Calculated properties

- NbTi$_{3}$LaN$_{5}$ (No. 59): DFT (r2SCAN) net magnetic moment μ 0.0 μB per atom
- AcYSe$_{3}$ (No. 63): r²SCAN+rVV10 ρ 6.41 g/cc, signed distance to the hull of all other phases (positive above) -7 meV atom⁻¹, energy of cohesion 5.57 eV per atom
- Ga$_{2}$Zn$_{2}$S$_{5}$ (No. 5): hybrid DFT (HSE06) calculated min. direct gap 3.37 eV
- Au$_{3}$Ca$_{2}$Sb (No. 25): DFT (r2SCAN) ρ 9.43 g/cc, signed distance to the hull of all other phases (positive above) 50 meV atom⁻¹, energy of cohesion 3.62 eV per atom, density of states at the Fermi level 0.35 per eV per atom
- Li$_{4}$BH$_{10}$N$_{3}$ (No. 199): a search for hops corrected in HSE06 (with a learned potential, which alone relaxed some or all structures) HSE06 hybrid-functional 3D percolation barrier for lithium vacancy hopping 0.40 eV
- monazite-type bismuth phosphate (No. 14): DFT (r2SCAN) E$_{ST}$ (electron) 0.55 eV, self-trapped electron level depth 1.90 eV, electron self-trapping energy at a metal or metalloid site 0.55 eV
- Al$_{4}$Ni$_{3}$Mn (110) surface (No. 123): DFT (r2SCAN) work function Φ 4.7 eV
- Mo$_{2}$ScN$_{4}$ (110) surface (No. 58): DFT (r2SCAN) surface energy per unit area 1.7 J m⁻²